Simulation summary

At the binary-encounter-Bethe (BEB) theory on Hartree-Fock orbitals with an ωB97M-V threshold level, gaseous CoHCl (name: chlorohydridocobalt) (remark: not checked against measurements; Hartree-Fock's electronic state may differ from DFT's) shows a total electron impact ionisation cross-section at 100 eV of 6.59 Å², a total electron impact ionisation cross-section at 200 eV of 5.35 Å², a total electron impact ionisation cross-section at 500 eV of 3.31 Å² and a total electron impact ionisation cross-section at 1000 eV of 2.07 Å². According to r2SCAN+rVV10, the band of the rock of CH3 bonded to Si (mixed with the antisymmetric Si-C stretch of CH3 bonded to Si; the 3rd highest in wavenumber of 3 such; 3 modes per cell) at the reacting site after the step SiMe3Cl → SiMe3* + Cl* on bare buckled-dimer Si(100)-p(2×2) surface (1.2 nm² per periodic cell) (remark: the product may have lower forms) has an ω_harm (intensity-weighted mean) of 695 cm-1 and a harmonic frequency with H replaced by D of 545 cm-1. According to HSE06 ΔSCF on r2SCAN geometries, an O atom (neighbours Zn at 1.95 Å (which has 4 O), Zn at 1.98 Å (4 O), In at 2.19 Å (6 O), Zn at 2.30 Å (4 O); 2.65 Å from the defect) at interstitial H (charge -1; as H on metal; nearest metals Zn at 1.6 Å, Zn at 1.8 Å, Zn at 1.8 Å, Zn at 2.5 Å and Zn at 3.3 Å) in amorphous In-Zn-O with In:Zn = 1:3 (remark: not checked against measurements; a learned potential made the glass; usually not the lowest form at this charge; without the cell's charged background, about 0.2 eV higher per unit of positive charge) has an O 1s core-level shift (CLS) from the mean O binding energy in the pristine film of -0.76 eV. At the transition-state theory with Eckart tunneling on PW6B95-D3(BJ)//ωB97X-D3(BJ) level, the gas-phase reaction HfI4 + cyclo[OSiH2OSiH2OSiH2OSiH2] → Hf(OSiH2OSiH2OSiH2OSiH2I)I3 (second reactant: a molecular model of a siloxane ring of four Si; surface modeled: silica) (remark: not checked against measurements; another of the model's groups binds in the highest saddle, which may lie too low) shows a log₁₀ of the rate coefficient in cm³ molecule⁻¹ s⁻¹ at 100 °C in the high-pressure limit of -19.3, a log₁₀ of the rate coefficient in cm³ molecule⁻¹ s⁻¹ at 200 °C in the high-pressure limit of -18.6, a log₁₀ of the rate coefficient in cm³ molecule⁻¹ s⁻¹ at 300 °C in the high-pressure limit of -18.1 and a log₁₀ of the rate coefficient in cm³ molecule⁻¹ s⁻¹ at 400 °C in the high-pressure limit of -17.7. At the transition-state theory on rev-vdW-DF2//r2SCAN+rVV10 level, the reaction O-H* + HfCl4 → O-HfCl3* + HCl at a full inhibitor layer of butanethiol (bound by BuSH + OH* → C4H9S* + H2O; 3.0 per nm²) on hydroxylated m-ZrO2(-111) with 4.5 × 10¹⁴ bridging OH/cm² (1.33 nm² slab cell, gas phase at 10 Pa) (remark: not checked against measurements; from a constrained structure, not a true saddle; the products lie above the transition state; with estimated vibrations) shows a log10 of the net turnover frequency in s⁻¹ at 150 °C, neglecting competing reactions of -0.1, a log10 of the net turnover frequency in s⁻¹ at 250 °C, neglecting competing reactions of 2.4 and a log10 of the net turnover frequency in s⁻¹ at 350 °C, neglecting competing reactions of 3.8. According to LAK on r2SCAN geometries, a Zn atom (bonded to 4 O; 2.55 Å from the defect) at interstitial H (charge +1; as a hydroxyl; nearest metals Zn at 2.3 Å, Zn at 2.5 Å, Zn at 2.5 Å, In at 2.6 Å and Ga at 2.7 Å) in amorphous oxide with a metal composition of In:Ga:Zn = 1:1:4 (remark: such values missed their lab check; a learned potential made the glass; the sign means little, as η is near 1) has a C_Q (e²qQ/h) of ⁶⁷Zn of 15.4 MHz. At the HSE06 hybrid DFT level, the Si_{In}-O_{i} complex in bixbyite indium oxide [Ia-3] (charge +2, spin 1/2, on the In site with 6 O at a mean 2.19 Å, about C1 symmetry, nucleus: In with 6 O at 2.11 to 2.21 Å, 4.47 Å from the atom with the most spin) shows a quadrupolar coupling constant C_Q of ¹¹⁵In of 134 MHz, an asymmetry parameter η of 0.75, a site spin magnetisation (Voronoi-cell integration) of 0.001 electrons, a local s-channel spin population (PAW-sphere projection) of -0.001 electrons and an atomic d spin population ρ_d (PAW sphere) of 0.001 electrons. At the GGA-PBEsol level, a freestanding 0.39-nm-thick (100)-oriented thin film of platinum [Fm-3m] (at 300 K, for charge transport in the [001] direction in a slab of 2 atomic planes) (remark: not checked against measurements) shows a ballistic electrical conductance per unit transverse length of 8.55 G₀/nm, a Sharvin conductance per unit cross section G_Sh/A of 1.69 ×10¹⁵ S/m², a ballistic conductance per unit area normalised by its bulk value of 0.773 and a relative conductivity σ/σ_bulk (constant-τ approximation, same τ for both) of 0.578. According to RPBE, a 4-atom Rh cluster on bare β-Mo2N(001) (lowest form found, unreacted with the surface) (remark: the same calculation in r2SCAN+rVV10 missed its lab check) has an energy per atom to break the cluster up completely into isolated adatoms on the surface of -0.09 eV, an E_f/atom, referenced to the bulk metal of 0.48 eV and a per-atom atomization energy of the supported cluster, to free atoms and the bare surface of 4.50 eV. According to r2SCAN+rVV10, a freestanding (001)-oriented HfO2 thin film 6 cation layers thick, cut from the ferroelectric orthorhombic Pca2_1 phase (polarization axis c, -3% applied biaxial strain, 1 OH⁻ bound to the positively poled surface and as many H⁺ to the negatively poled one per 25 Å² cell) (remark: not checked against measurements) has a film-center polar displacement along the bulk polar direction divided by the bulk polar displacement of 103 %, a magnitude of the in-plane cation off-centering relative to the anions at the slab center of 0.009 angstrom and a relative cation–anion displacement at the centre of the film (positive for cations shifted towards the positive surface) of 0.314 angstrom. According to PBE0-D3(BJ), the gas-phase reaction ZrF4 → ZrF3 + F has a Zr-L bond length in the reactant (L = leaving ligand, bound through F) of 1.891 angstrom, a total Wiberg-Mayer bond order to the leaving ligand of 0.84, an inverse compliance constant of the breaking bond of 410 N/m, a q_Bader(LG), reactant (LG = leaving group) of -0.70 e and an electronic dissociation energy to unrelaxed fragments of 663 kJ/mol. At the PBEsol ΔSCF on r2SCAN+rVV10 geometries level, a C atom (in CH3Al; bonded to 3 H and Al) of reacted AlHMe2 (split into CH4Al (on O and Ru) and CH3 (on Ru)) on O-precovered Ru(0001) (0.25 ML, hcp sites, 2×2) (adsorbed at an areal density of 0.99/nm²) (remark: not checked against measurements; other products may be lower; the hole is probably overscreened in this small cell) shows a core-level C 1s binding-energy shift (relative to C bonded to 3 H and Al in gaseous AlHMe2, after adding the adsorbate-free surface's work function) of -0.62 eV. At the r2SCAN+rVV10//rev-vdW-DF2 level, the SiO adsorbate on the Co/Si-terminated CoSi(100) facet (remark: the same calculation in rev-vdW-DF2 missed its lab check on binding energies; the slab's lower magnetic state isn't used) shows a Gibbs free energy change on adsorption (harmonic) at 200 °C and 10 Pa of -1.80 eV, a Gibbs free energy change on adsorption (harmonic) at 300 °C and 10 Pa of -1.55 eV and a Gibbs free energy change on adsorption (harmonic) at 400 °C and 10 Pa of -1.31 eV. According to rev-vdW-DF2 with HSE06 band edges, the point defect C_{Mg} in magnesium oxide (chemical potentials referenced to the elemental phases) (remark: not checked against measurements) has a formation energy ΔE_f with the Fermi level at the center of the bandgap of 8.99 eV and a lowest-formation-energy charge state at midgap of 1 e. According to transition-state theory on optB88-vdW//r2SCAN+rVV10, (diisopropylamino)silane adsorbed on a full inhibitor layer of aniline (bound by aniline → C6H6N* + ½ H2; 2.0 per nm²), less one molecule per cell, on bare (110) face of tungsten (1.48 nm² slab cell, gas phase at 10 Pa) (remark: not checked against measurements; with estimated vibrations) has a log10 of the fractional coverage of physisorbed or chemisorbed intact molecules in equilibrium with the gas at 250 °C, not counting reactions of 0.0. According to r2SCAN+rVV10, Pb-doped antipolar orthorhombic Pbca ZrO2 with 9.38% Pb on the cation sites and 4.69% charge-compensating O vacancies on the O sites (fully relaxed, single Zr29Pb3O61 SQS) has a CN_eff(Pb) of 5.6, a mean bond length of lead atoms of 2.427 angstrom, a CN_eff(Zr) of 6.5, a mean bond length of zirconium atoms of 2.138 angstrom, a CN_eff(O) of 3.3 and a mean bond length of oxygen atoms of 2.144 angstrom.